Simulation summary

| Compound | Space group | System | Theory | Result |
|---|---|---|---|---|
| GaAl4P5 | R3m | temperature: 300, grain: 20 | r²SCAN+rVV10 | highest principal lattice thermal conductivity (LTC) at 300 K from an r2SCAN phonon BTE calculation 64.98 W m-1 K-1; Tr(κ_L)/3 of the isotopically pure material at 300 K (BTE, r2SCAN functional) 54.16 W m-1 K-1; τ_4ph⁻¹/τ_tot⁻¹ for heat-carrying modes (r2SCAN-BTE, T = 300 K) 7.5 %; phonon MFP at 50% of cumulative κ_L at 300 K from the Boltzmann transport equation with r2SCAN 238.3 nm; BTE-calculated LTC along the a axis at 300 K using r2SCAN 64.98 W m-1 K-1; b-axis lattice thermal conductivity at 300 K from the Boltzmann transport equation with r2SCAN 64.98 W m-1 K-1 |
| TmCuZnS3 | R3m | - | r²SCAN+rVV10 | ΔH_f -1.40 eV atom⁻¹ |